Computed values

Crystal  Space group  Functional  Average volume per atom [Å3/atom]
ordered TaGe1.5Si0.5  P3112, No. 151  r2SCAN  15.6